Calculated properties

Formula & Space group & Theory & Remark & Result \\
\hline
Cd$_{2}$SiAs$_{4}$ & Pnma, #62 & r²SCAN & - & shear modulus of elasticity 23 GPa; elastic modulus 60 GPa \\
TiTa$_{3}$ & Cmmm, #65 & r²SCAN & the magnetic order is undecided & net magnetic moment μ 0.00 Bohr magnetons per atom \\